DFT results

FeGeIrO6 [P-31c]
functional: r2SCAN+U
net magnetization: 0.33 μ_B/atom

CsAgTcBr6 [P312]
functional: r2SCAN+rVV10
NN Tc–Br separation: 2.52 Å
NN Ag–Br separation: 2.83 Å
NN Cs–Br separation: 3.55 Å

Zr2CrPt [P4/mmm]
functional: r²SCAN
V_zz at the Zr nucleus: 1.32 ×10²¹ V/m²
zirconium electric field gradient (EFG) asymmetry parameter: 0.00
absolute value of the nuclear quadrupole coupling constant of zirconium: 5.61 MHz
frequency of the uppermost Zr NQR line: 1.68 MHz
V_zz at the Cr nucleus: 3.19 ×10²¹ V/m²
chromium electric field gradient (EFG) asymmetry parameter: 0.00

Ca2CuSi [R3m]
functional: r2SCAN+rVV10
average Bader charge of Ca: 0.98 e
average Bader charge of Cu: -0.79 e
average Bader charge of Si: -1.17 e